First-principles data

We ran r²SCAN+rVV10 on the reaction [C6H5N]H* + Ru(EtCp)2 → [C6H5N]Ru(EtCp)* + EtCpH (Ru(EtCp)2 = bis(ethylcyclopentadienyl)ruthenium) at a full inhibitor layer of aniline (bound by aniline + OH* → C6H6N* + H2O; 4.3 per nm²), less one molecule per cell, on amorphous InGaZnO₄ film surface with an areal OH density of 6.9/nm² (1.16 nm² supercell) (remark: one patch of a glass that a learned potential made; the slab has a lower form) and found that its Bader charge of the reacting N atom at the transition state is -1.21 e, its Bader charge of the reacting H atom at the transition state is 0.34 e, its Bader charge of the reacting Ru atom at the transition state is 0.78 e and its Bader charge of the reacting C atom at the transition state is -0.15 e.
We ran transition-state theory on optB88-vdW//r²SCAN+rVV10 on the reaction HfCp2Cl2 → Hf(C5H5)2Cl* + Cl* (HfCp2Cl2 = dichlorobis(cyclopentadienyl)hafnium) on bare Co(0001) surface (0.84 nm² supercell, gas pressure 10 Pa) (remark: r2SCAN+rVV10 missed its lab check on sticking probabilities; a higher saddle may lie on the way; crowded by its periodic images; the adsorbed molecule has a nearly broken bond; the product can fall back, so it assumes a further step that takes 1 s) and found that its log10 of the net rate per site in s⁻¹, ignoring competing reactions (150 °C) is 2.5, its log10 of the net rate per site in s⁻¹, ignoring competing reactions (250 °C) is 2.0, its log10 of the net rate per site in s⁻¹, ignoring competing reactions (350 °C) is 0.6 and its log10 of the net rate per site in s⁻¹, ignoring competing reactions (450 °C) is -1.3.
When the reaction Mo(cht)(CO)3 → Mo(cht)(CO)2* + CO* (Mo(cht)(CO)3 = tricarbonyl(cycloheptatriene)molybdenum) at a full inhibitor layer of butylphosphonic acid (bound by BuPO3H2 → PC4H10O3* + ½ H2; 5.4 per nm²) on bare W(110) surface (1.48 nm² supercell, gas pressure 10 Pa) is calculated with transition-state theory on optB88-vdW//r²SCAN+rVV10 (remark: not checked against measurements; a structure isn't fully relaxed; from a constrained structure, not a true saddle; with estimated vibrations), the log10 of the rate constant of the reaction from the adsorbed state in s⁻¹ (250 °C) is -73.0.
When bis(ethylcyclopentadienyl)ruthenium adsorbed on (0001) facet of hexagonal La₂O₃ bearing 10.0 hydroxyl (OH) groups per square nanometer (1.20 nm² supercell) is calculated with transition-state theory on HSE06-D3(BJ)//r²SCAN+rVV10 (remark: not checked against measurements; the slab has a lower form; the surface has many forms, and lower ones may exist), the Arrhenius activation energy of molecular desorption (250 °C) is 1.13 eV, the log10 of the rate constant of molecular desorption in s⁻¹ (150 °C) is 4.2, the log10 of the rate constant of molecular desorption in s⁻¹ (250 °C) is 6.8, the log10 of the rate constant of molecular desorption in s⁻¹ (350 °C) is 8.5 and the log10 of the rate constant of molecular desorption in s⁻¹ (450 °C) is 9.8.
When H2O adsorbed on a full inhibitor layer of 1-hexyne (bound by BuCCH + OH* → C6H9* + H2O; 5.0 per nm²) on amorphous HfO₂ film surface with an areal OH density of 6.7/nm² (1.19 nm² supercell, gas pressure 10 Pa) is calculated with transition-state theory on r²SCAN+rVV10 (remark: this method missed its lab check on layers' densities and losses; one patch of a glass that a learned potential made; the reference surface relaxed to a lower form), the log10 of the equilibrium fractional coverage by the intact molecule, ignoring reactions (250 °C) is -4.1.
When dicarbonyl(cyclopentadienyl)cobalt adsorbed on a full inhibitor layer of aniline (bound by aniline → C6H6N* + ½ H2; 5.4 per nm²), less one molecule per cell, on bare Cu(111) surface (1.48 nm² supercell) is calculated with rev-vdW-DF2//r²SCAN+rVV10 (remark: not checked against measurements), the molecular adsorption energy (negative if bound) is -0.40 eV.
When the reaction Ru(tmm)(CO)3 → Ru(tmm)(CO)2* + CO (Ru(tmm)(CO)3 = tricarbonyl(trimethylenemethane)ruthenium) on Si0.5Ge0.5(100), with OH on each dimer's Si and H on its Ge, on alternate sides of the row (1.22 nm² cell) is calculated with optB88-vdW//r²SCAN+rVV10 (remark: not checked against measurements; one random arrangement of the alloy), the reaction energy (from the separated reactants to the adsorbed products) is 0.47 eV, the reaction energy (from the separated reactants to the separated products) is 0.79 eV and the desorption energy of the gaseous product is 0.32 eV.
We ran transition-state theory on r²SCAN+rVV10 on the reaction O-H* + MoO2(acac)2 → O-MoO2(acac)* + Hacac (MoO2(acac)2 = bis(acetylacetonato)dioxomolybdenum) on hydroxylated monoclinic ZrO2(-111), with 4.5 bridging OH per nm² (1.33 nm² cell, gas at 10 Pa) (remark: this method missed its lab check on sticking probabilities; includes a rearrangement of the surface; with estimated vibrations) and found that its Arrhenius activation energy of the reaction from the adsorbed state (250 °C) is 0.99 eV, its log10 of the prefactor of the reaction from the adsorbed state in s⁻¹ (250 °C) is 14.3 and its log10 of the rate constant of the reaction from the adsorbed state in s⁻¹ (250 °C) is 4.8.
When tricarbonyl(trimethylenemethane)ruthenium adsorbed on a full inhibitor layer of pyridine (bound by pyridine → C5H4N* + ½ H2; 4.2 per nm²), less one molecule per cell, on bare Pt(111) surface (1.67 nm² supercell) is calculated with transition-state theory on r²SCAN+rVV10 (remark: not checked against measurements; it binds more strongly between the inhibitors; with estimated vibrations), the Arrhenius activation energy of molecular desorption (250 °C) is 0.50 eV, the log10 of the prefactor of molecular desorption in s⁻¹ (250 °C) is 17.6, the log10 of the rate constant of molecular desorption in s⁻¹ (150 °C) is 11.6 and the log10 of the rate constant of molecular desorption in s⁻¹ (250 °C) is 12.8.
We ran rev-vdW-DF2//r²SCAN+rVV10 on an inhibitor layer of (dimethylamino)trimethylsilane (bound by SiMe3(NMe2) → SiC5H14N* + ½ H2) on bare cubic TaN(100), distorted (1.54 nm² cell) (remark: r2SCAN+rVV10 missed its lab check on layers' densities and losses; its electronic state is in doubt) and found that its reaction energy per added molecule (from 0 to 0.6 per nm²) is -1.69 eV.
We ran RPBE//r²SCAN+rVV10 on the reaction Ru(CO)3(dmbd·H)* + H2 → RuH(CO)3* + dmbd·H2 on TiN(111), with a full layer of O in the places of the next N, and H on one O in three, carrying the product of O-H* + Ru(dmbd)(CO)3 → O-Ru(CO)3(dmbd·H)* (0.93 nm² supercell) (remark: not checked against measurements; other bonds change too; the reference surface relaxed to a lower form) and found that its reaction energy (from the separated reactants to the adsorbed products) is 0.60 eV and its desorption energy of the gaseous product is -0.66 eV.
When the reaction O-H* + Hf(NMe2)4 → O-Hf(NMe2)3* + HNMe2 (Hf(NMe2)4 = tetrakis(dimethylamido)hafnium) at a full inhibitor layer of bis(dimethylamino)dimethylsilane (bound by SiMe2(NMe2)2 + H* → SiC4H12N* + C2H7N; 1.9 per nm²), less one molecule per cell, on non-crystalline RuO₂ skin on Ru(0001) carrying 3.8 OH groups per nm² (native oxide of ruthenium, modelled) (1.57 nm² supercell, gas pressure 10 Pa) is calculated with transition-state theory on rev-vdW-DF2//r²SCAN+rVV10 (remark: not checked against measurements; from a constrained structure, not a true saddle; its electronic state is in doubt; one patch of a glass that a learned potential made; the products lie above the transition state; with estimated vibrations), the log10 of the net rate per site in s⁻¹, ignoring competing reactions (150 °C) is 4.1, the log10 of the net rate per site in s⁻¹, ignoring competing reactions (250 °C) is 4.1 and the log10 of the net rate per site in s⁻¹, ignoring competing reactions (350 °C) is 4.0.